Computed values

G0W0@ωB97X-D3(BJ)//ωB97X-D3(BJ) run on gaseous Ir(acac), name: (acetylacetonato)iridium (remark: not checked against measurements) finished: IE of occupied level 1, numbered from the top with degenerate levels merged = 6.7 eV, IE of occupied level 2, numbered from the top with degenerate levels merged = 7.0 eV, IE of occupied level 3, numbered from the top with degenerate levels merged = 7.1 eV, IE of occupied level 4, numbered from the top with degenerate levels merged = 7.9 eV, IE of occupied level 5, numbered from the top with degenerate levels merged = 9.3 eV, IE of occupied level 6, numbered from the top with degenerate levels merged = 11.5 eV